Computed values

compound	symmetry	case	theory	remark	result
trigonal Mo3TiC2Sn2	P3m1	on the lattice of Nb3TiC2Sn2	TM	-	density of states within about 0.2 eV of the Fermi energy 0.616 states/eV per atom
monoclinic Ag4Al	C2/m	-	GGA-PBEsol	-	incompressibility 119 GPa
hexagonal FeB2	P6/mmm	-	optB88-vdW	-	density of states within about 0.2 eV of the Fermi energy 0.959 states/eV per atom; Fermi-surface average of vF 2.353 10⁵ m/s; spin polarization near EF -61.70 %; highest spin magnetic moment among all atomic sites 0.779 μB
tetragonal Ti2Pt2NiCuAl2	P-4m2	-3% uniaxial strain along [001]	MACE-MPA-0 (machine-learned potential)	without LO-TO splitting	maximum zone-center phonon frequency (no LO-TO splitting) 312 cm^-1